crystal & symmetry & case & functional & result \\
\hline
(010) Mo$_2$Nb$_3$W surface & Cm, monoclinic & 6.4 Å film & r2SCAN & work function 4.09 eV \\
Ag$_5$Se$_4$ & I4/m, tetragonal & - & PBEsol & lowest optical phonon frequency at Γ (imaginary shown as negative) 27.79 cm⁻¹ \\
Cl$_4$GeMn & C2/m, monoclinic & neutral manganese vacancy, 36-atom cell & r2SCAN & total spin magnetic moment of the cell 23 Bohr magnetons; maximum spin magnetic moment on a single atom 4.525 Bohr magnetons \\
NbSe$_3$TeW & P3m1, trigonal & - & OFR2 & electronic density of states near the Fermi level (within about 0.4 eV) 0.491 states/eV per atom \\